Simulation summary

Crystal & System & Method & Result \\
\hline
aqueous [Cu(H2O)6]³⁺ & octahedral, triplet & ωB97M-V/SMD//B3LYP-D4 with no outer waters & IAO charge on Cu 1.80 e; IAO charge per coordinated H2O (avg.) 0.20 e; net atomic charge of the most positive H from IAO population analysis 0.460 e; Cu spin population 1.12 \\
aqueous [CuF2(H2O)4] & octahedral, doublet & ωB97M-V/SMD//B3LYP-D4 with no outer waters & IAO charge on Cu 1.49 e; mean IAO charge of the coordinated fluorine atoms -0.84 e; IAO charge per coordinated H2O (avg.) 0.05 e; net atomic charge of the most positive H from IAO population analysis 0.424 e; Cu spin population 0.81 \\
aqueous [Cu(C2H3O2)(OH)(H2O)3] complex & square pyramidal, doublet, ligand bound by 1 carboxyl O; ligand, in any protonation state: acetate & ωB97M-V/SMD//B3LYP-D4 with no outer waters & IAO charge on Cu 1.41 e; intrinsic atomic orbital charge on the acetate ligand -0.74 e; IAO charge per coordinated H2O (avg.) 0.03 e; sum of IAO atomic charges over the OH ligand -0.78 e; net atomic charge of the most positive H from IAO population analysis 0.433 e; Cu spin population 0.74 \\
aqueous [Cu(SO4)(H2O)3]⁻ & roughly tetrahedral, singlet, ligand bound by 1 sulfuryl O; ligand, in any protonation state: sulfate & ωB97M-V/SMD//B3LYP-D4 with no outer waters & IAO charge on Cu 0.73 e; IAO-derived net charge of bound SO4 -1.72 e; IAO charge per coordinated H2O (avg.) 0.00 e; net atomic charge of the most positive H from IAO population analysis 0.436 e \\
aqueous [Cu(C2HO4)(H2O)2] & roughly seesaw, singlet, ligand bound by 2 carboxyl O, protonated at carboxyl O; ligand, in any protonation state: oxalate & ωB97M-V/SMD//B3LYP-D4 with no outer waters & IAO charge on Cu 0.74 e; intrinsic atomic orbital charge on the oxalate ligand -0.87 e; IAO charge per coordinated H2O (avg.) 0.06 e; net atomic charge of the most positive H from IAO population analysis 0.438 e \\
monoanion [CuF2(OH)(H2O)]⁻ in water solution & square planar, doublet & ωB97M-V/SMD//B3LYP-D4 with no outer waters & IAO charge on Cu 1.44 e; mean IAO charge of the coordinated fluorine atoms -0.86 e; IAO-derived charge of the aquo ligand 0.08 e; sum of IAO atomic charges over the OH ligand -0.81 e; net atomic charge of the most positive H from IAO population analysis 0.433 e; Cu spin population 0.74 \\
[Cu(C2H6O2)(H2O)5]2+ cation in aqueous media & octahedral, doublet, ligand bound by 1 alcohol OH, protonated at alcohol O and coordinated alcohol O; ligand, in any protonation state: ethylene glycol & ωB97M-V/SMD//B3LYP-D4 with no outer waters & IAO charge on Cu 1.47 e; intrinsic atomic orbital charge on the ethylene glycol ligand 0.18 e; IAO charge per coordinated H2O (avg.) 0.07 e; net atomic charge of the most positive H from IAO population analysis 0.442 e; Cu spin population 0.80 \\
[Cu(N2H4)(H2O)2]⁺(aq) & T-shaped, singlet, ligand bound by 1 amine N; ligand, in any protonation state: hydrazine & ωB97M-V/SMD//B3LYP-D4 with no outer waters & IAO charge on Cu 0.73 e; IAO-derived net charge of bound N2H4 0.21 e; IAO charge per coordinated H2O (avg.) 0.03 e; net atomic charge of the most positive H from IAO population analysis 0.445 e \\